DFT results

Si2Ti (Fddd) (stoichiometric compound, lattice parameters in the order a < b < c) was studied in r²SCAN + transition-state theory with r²SCAN vibrations (remark: this method missed its lab check on diffusion in compounds; leaves out a mechanism that could be faster; a lower path may exist), where its D_0 for net transport of whole formula units (not tracer), ∥ a equals 7 cm²/s.